Calculated properties

[DFT-HSE06] Sc3Zn9Al2 (space group C2/m), neutral vacancy on the Al sublattice, 28-atom cell, chemical potentials of the pure elements (remark: doubtful: it includes the strain energy of another functional's geometry): defect formation enthalpy ΔHf = 1.41 eV
[DFT-HSE06] SrAu3Ge (space group C2/m), neutral vacancy on the Sr sublattice, 30-atom cell, chemical potentials of the pure elements (remark: doubtful: it includes the strain energy of another functional's geometry): defect formation enthalpy ΔHf = 3.07 eV
[DFT-PBEsol] CaLa2In9 (space group P4/mmm), neutral vacancy on the La sublattice, 24-atom cell, chemical potentials of the pure elements (remark: doubtful): defect formation enthalpy ΔHf = 2.93 eV
[WC] In6NP3As2 (space group Cm), neutral vacancy on the In sublattice (site 1 of 6), 36-atom cell, chemical potentials of the pure elements (remark: doubtful: it includes the strain energy of another functional's geometry): defect formation enthalpy ΔHf = 2.36 eV
[PBEsol+D3(BJ)] Ga8P3As4Sb (space group Pm), neutral vacancy on the Ga sublattice (site 3 of 8), 32-atom cell, chemical potentials of the pure elements (remark: doubtful: it includes the strain energy of another functional's geometry): defect formation enthalpy ΔHf = 2.80 eV
[DFT (LDA)] TaMn4Zn (space group F-43m), neutral Zn-on-Ta antisite, 24-atom cell, from the pure elements (remark: doubtful: it includes the strain energy of another functional's geometry): defect formation enthalpy ΔHf = 2.35 eV
[DFT-r2SCAN] KCr5S8 (space group C2/m), neutral vacancy on the S sublattice (site 1 of 4), 28-atom cell, chemical potentials of the pure elements (remark: not the ground state): defect formation enthalpy ΔHf = 3.25 eV
[MACE-MPA-0 (machine-learned potential)] HfRhNi2 (space group P4/mmm), neutral Hf vacancy, 32-atom cell, from the pure elements: defect formation enthalpy ΔHf = 4.72 eV
[PET-OMat-S (machine-learned potential)] TiSnPt2Se8 (space group C2/m), neutral Pt-on-Se antisite defect (site 3 of 4), 24-atom cell, chemical potentials of the pure elements (remark: doubtful: it includes the strain energy of another functional's geometry): defect formation enthalpy ΔHf = 1.18 eV
[DFT-HSE06] W2Mo13 (space group P-1), neutral Mo vacancy (site 6 of 7), 30-atom cell, Mo-rich (remark: doubtful: it includes the strain energy of another functional's geometry): defect formation enthalpy ΔHf = 3.85 eV
[DFT-r2SCAN] KBaSb (space group P31m), neutral Ba self-interstitial, 27-atom cell, chemical potentials of the pure elements: defect formation enthalpy ΔHf = 1.74 eV
[DFT-HSE06] AuSn3Sb (space group P1), neutral Sn self-interstitial, 30-atom cell, chemical potentials of the pure elements (remark: doubtful: it includes the strain energy of another functional's geometry): defect formation enthalpy ΔHf = 1.79 eV
[DFT-r2SCAN] pyrite-type CdO2, neutral vacancy on the Cd sublattice, 24-site supercell, μ_Cd at the Cd-rich limit: defect formation enthalpy ΔHf = 3.94 eV
[r2SCAN+D3(BJ)] Ti2MoCu (space group Fm-3m), neutral vacancy on the Ti sublattice, 32-atom cell, chemical potentials of the pure elements: defect formation enthalpy ΔHf = 3.31 eV
[r2SCAN+SOC] Ta4C2SiGe (space group P-6m2), neutral Ge-on-Si antisite defect, 32-atom cell, chemical potentials of the pure elements (remark: doubtful: it includes the strain energy of another functional's geometry): defect formation enthalpy ΔHf = 0.15 eV
[BEEF-vdW] TiNb4C4 (space group I4/m), neutral Ti-on-Nb antisite defect, 36-atom cell, chemical potentials of the pure elements (remark: doubtful: it includes the strain energy of another functional's geometry): defect formation enthalpy ΔHf = -0.60 eV
[r2SCAN+rVV10] LaNiCu11 (space group P-1), neutral Cu vacancy (next to 12 Cu, 1 La and 1 Ni), 26-atom cell, from the pure elements (remark: doubtful: it includes the strain energy of another functional's geometry): defect formation enthalpy ΔHf = 1.06 eV
[DFT-r2SCAN] La2Sn5 (space group P2/m), neutral vacancy on the Sn sublattice (site 2 of 6), 28-site supercell, μ_La at the La-rich limit: defect formation enthalpy ΔHf = 0.06 eV
[SevenNet-0+D3(BJ) (machine-learned potential)] MgAl4O7 (space group C2/c), neutral vacancy on the Al sublattice (site 1 of 2), 48-atom cell, chemical potentials of the pure elements: defect formation enthalpy ΔHf = 11.63 eV
[MACE-MPA-0 (machine-learned potential)] GaAl7As4Sb4 (space group R3), neutral vacancy on the Al sublattice (site 1 of 3), 32-atom cell, chemical potentials of the pure elements: defect formation enthalpy ΔHf = 1.28 eV
[DFT-r2SCAN] Ge3Si2 (space group C2/c), neutral vacancy on the Ge sublattice (site 3 of 3), 50-site supercell, μ_Ge at the Ge-rich limit: defect formation enthalpy ΔHf = 3.59 eV
[DFT (LDA)] In4GaAsSb4 (space group Imm2), neutral Sb vacancy (site 2 of 4), 30-atom cell, from the pure elements (remark: doubtful: it includes the strain energy of another functional's geometry): defect formation enthalpy ΔHf = 2.70 eV
[DFT-PBEsol] Mg3Pt2PdGa3 (space group P31m), neutral Ga-on-Pt antisite defect, 27-atom cell, chemical potentials of the pure elements: defect formation enthalpy ΔHf = 1.49 eV
[DFT-HSE06] AgNCO (space group R-3), neutral vacancy on the O sublattice, 24-atom cell, chemical potentials of the pure elements: defect formation enthalpy ΔHf = 0.11 eV
[PET-MAD-S 1.6 (machine-learned potential)] ScGeSbTe4 (space group P1), neutral vacancy on the Te sublattice (next to 1 Ge, 1 Sb and 2 Sc), 28-atom cell, chemical potentials of the pure elements: defect formation enthalpy ΔHf = 1.50 eV
[DFT-HSE06] Al2BAs3 (space group Imm2), neutral B self-interstitial, 30-atom cell, chemical potentials of the pure elements (remark: doubtful: it includes the strain energy of another functional's geometry): defect formation enthalpy ΔHf = 2.43 eV
[rSCAN] La4Ge3 (space group I-43d), neutral vacancy on the La sublattice, 28-site supercell, μ_Ge at the Ge-rich limit (remark: doubtful: it includes the strain energy of another functional's geometry): defect formation enthalpy ΔHf = 1.97 eV
[r2SCAN+D3(BJ)] Ca2PbI6 (space group P-31m), neutral I interstitial, 27-atom cell, from the pure elements (remark: doubtful): defect formation enthalpy ΔHf = 1.50 eV
[DFT (LDA)] TiRhAl5 (space group P4/mmm), neutral Rh vacancy, 28-atom cell, from the pure elements (remark: doubtful: it includes the strain energy of another functional's geometry): defect formation enthalpy ΔHf = 3.15 eV
[optB88-vdW] Pt3Pd3Ge2Si (space group P3), neutral Pt vacancy, 27-atom cell, from the pure elements (remark: doubtful: it includes the strain energy of another functional's geometry): defect formation enthalpy ΔHf = 0.31 eV
[DFT-r2SCAN] TiMo3Se8 (space group P-6m2), neutral Ti self-interstitial, 36-atom cell, chemical potentials of the pure elements (remark: doubtful: it includes the strain energy of another functional's geometry): defect formation enthalpy ΔHf = -0.47 eV
[MACE-MPA-0 (machine-learned potential)] Ba4Ga (space group I4/m), neutral vacancy on the Ba sublattice, 25-site supercell, μ_Ga at the Ga-rich limit: defect formation enthalpy ΔHf = 0.61 eV